According to HSE06 ΔSCF on r2SCAN geometries, an In atom (with a share of the trapped electrons; neighbours O at 2.20, 2.25, 2.26 and 2.35 Å; nearest metal Zn at 2.76 Å; 1.75 Å from the defect) at an O vacancy (charge 0; the missing O was bonded to 1 In, 1 Ga and 1 Zn; nearest metals In at 1.8 Å, Zn at 1.9 Å, Ga at 2.3 Å, In at 2.9 Å and In at 3.5 Å) in InGaZnO$_4$ with an amorphous structure (remark: not checked against measurements; a learned potential made the glass) has a ΔBE(In 3d) relative to the In mean in the defect-free film of -0.19 eV.